DFT results

HSE06 predicts that the (110) surface of La5YAg4 in P4/mmm (5.3 Å film) has a work function of 2.75 eV. r2SCAN+SOC gives the orthorhombic ZrRh8Sb2 (001) surface in Immm (12.1 Å thin film) a work function of 4.81 eV.